Calculated properties

r²SCAN predicts that scandium incorporated on the carbon sublattice in silicon carbodiimide nitride [Aea2, No. 41] (remark: this charge state isn't settled) has a distance from the Sc atom to its nearest neighbour, N (charge -3) of 1.93 Å and a displacement of the Sc atom from the lattice site (charge -3) of 1.64 Å.